Simulation summary

| Crystal | Case | Method | Remark | Result |
|---|---|---|---|---|
| polar orthorhombic (Pca21) ZrO2 with Ti on 6.25% of the cation sites | (111) film at -2% biaxial strain, one quasi-random Zr30Ti2O64 cell, single domain, axis 1 the long one and 3 along the polarization as counted from fluorite | GGA-PBEsol | not checked against measurements | effective thin-film piezoelectric coefficient d33,f (substrate-clamped, along the surface normal) -2.84 pm/V |
| wz-GaN with a cation-site Lu concentration of 8.33% | (0001) film at -1% biaxial strain, one quasi-random Ga44Lu4N48 cell, single domain | DFT-LDA | the same calculation in r2SCAN+rVV10 missed its lab check | effective thin-film piezoelectric coefficient d33,f (substrate-clamped, along the surface normal) 2.34 pm/V |
| wz-GaN with a cation-site B concentration of 8.33% | (0001) film at -3% biaxial strain, one quasi-random Ga44B4N48 cell, single domain | DFT-LDA | the same calculation in r2SCAN+rVV10 missed its lab check; functionals disagree widely | effective thin-film piezoelectric coefficient d33,f (substrate-clamped, along the surface normal) 0.59 pm/V |
| wz-GaN with a cation-site B concentration of 16.7% | (0001) film at -3% biaxial strain, one quasi-random Ga40B8N48 cell, single domain | r²SCAN | the same calculation in r2SCAN+rVV10 missed its lab check | effective thin-film piezoelectric coefficient d33,f (substrate-clamped, along the surface normal) -0.67 pm/V |
| Sc-doped polar orthorhombic Hf0.5Zr0.5O2 (Pca2₁) with Sc on 6.25% of cation sites and charge-compensating vacancies on 1.56% of O sites | (111) film at +1% biaxial strain, one quasi-random Hf15Zr15Sc2O63 cell, single domain, axis 1 the long one and 3 along the polarization as counted from fluorite | r²SCAN+rVV10 | not checked against measurements | effective thin-film piezoelectric coefficient d33,f (substrate-clamped, along the surface normal) -0.88 pm/V |
| o-ZrO2 (Pca2₁, polar) | (101) film at +3% biaxial strain, single domain, axis 1 the long one and 3 along the polarization as counted from fluorite | GGA-PBEsol | not checked against measurements; functionals disagree widely | effective thin-film piezoelectric coefficient d33,f (substrate-clamped, along the surface normal) -1.81 pm/V |
| Zn-doped polar orthorhombic ZrO2 (Pca2₁) with Zn on 3.12% of cation sites and charge-compensating vacancies on 1.56% of O sites | (111) film at -2% biaxial strain, one quasi-random Zr31ZnO63 cell, single domain, axis 1 the long one and 3 along the polarization as counted from fluorite | r²SCAN | not checked against measurements | effective thin-film piezoelectric coefficient d33,f (substrate-clamped, along the surface normal) -4.33 pm/V |
| wz-Al0.75Sc0.25N with a cation-site La concentration of 16.7% | (0001) film at -3% biaxial strain, one quasi-random Al28Sc12La8N48 cell, single domain | GGA-PBEsol | the same calculation in r2SCAN+rVV10 missed its lab check | effective thin-film piezoelectric coefficient d33,f (substrate-clamped, along the surface normal) 5.04 pm/V |
| Gd-doped polar orthorhombic ZrO2 (Pca2₁) with Gd on 6.25% of cation sites and charge-compensating vacancies on 1.56% of O sites | (001) film at +1% biaxial strain, one quasi-random Zr30Gd2O63 cell, single domain, axis 1 the long one and 3 along the polarization as counted from fluorite | r²SCAN | not checked against measurements | effective thin-film piezoelectric coefficient d33,f (substrate-clamped, along the surface normal) -3.87 pm/V |
| Ga-doped polar orthorhombic ZrO2 (Pca2₁) with Ga on 6.25% of cation sites and charge-compensating vacancies on 1.56% of O sites | (001) film at +1% biaxial strain, one quasi-random Zr30Ga2O63 cell, single domain, axis 1 the long one and 3 along the polarization as counted from fluorite | r²SCAN | not checked against measurements | effective thin-film piezoelectric coefficient d33,f (substrate-clamped, along the surface normal) -3.94 pm/V |
| polar orthorhombic (Pca21) HfO2 with Ca on 3.12% of the cation sites and compensating vacancies on 1.56% of the O sites | (001) film at -3% biaxial strain, one quasi-random Hf31CaO63 cell, single domain, axis 1 the long one and 3 along the polarization as counted from fluorite | DFT-LDA | not checked against measurements; functionals disagree widely | effective thin-film piezoelectric coefficient d33,f (substrate-clamped, along the surface normal) -1.31 pm/V |
| polar orthorhombic (Pca21) Hf0.5Zr0.5O2 with Ga on 6.25% of the cation sites and compensating vacancies on 1.56% of the O sites | (111) film at +2% biaxial strain, one quasi-random Hf15Zr15Ga2O63 cell, single domain, axis 1 the long one and 3 along the polarization as counted from fluorite | r²SCAN | not checked against measurements; functionals disagree widely | effective thin-film piezoelectric coefficient d33,f (substrate-clamped, along the surface normal) 3.35 pm/V |
| Sr-doped polar orthorhombic ZrO2 (Pca2₁) with Sr on 6.25% of cation sites and charge-compensating vacancies on 3.12% of O sites | (001) film at 0% biaxial strain, one quasi-random Zr30Sr2O62 cell, single domain, axis 1 the long one and 3 along the polarization as counted from fluorite | GGA-PBEsol | not checked against measurements | effective thin-film piezoelectric coefficient d33,f (substrate-clamped, along the surface normal) -4.42 pm/V |
| Ca and Hf co-doped wurtzite AlN (8.33% and 8.33% of cation sites, respectively) | (0001) film at +1% biaxial strain, one quasi-random Al40Ca4Hf4N48 cell, single domain | r²SCAN+rVV10 | this method missed its lab check | effective thin-film piezoelectric coefficient d33,f (substrate-clamped, along the surface normal) 7.41 pm/V |
| Sb-doped polar orthorhombic ZrO2 (Pca2₁) with Sb on 12.5% of cation sites and charge-compensating vacancies on 3.12% of O sites | stress-free, one quasi-random Zr28Sb4O62 cell, single domain, axis 1 the long one and 3 along the polarization as counted from fluorite | r²SCAN+rVV10 | not checked against measurements; functionals disagree widely | effective piezoelectric coefficient d33,f of a clamped film along c -9.02 pm/V |
| Ca and Ti co-doped wurtzite AlN (8.33% and 8.33% of cation sites, respectively) | (0001) film at +1% biaxial strain, one quasi-random Al40Ca4Ti4N48 cell, single domain | r²SCAN | the same calculation in r2SCAN+rVV10 missed its lab check | effective thin-film piezoelectric coefficient d33,f (substrate-clamped, along the surface normal) 6.79 pm/V |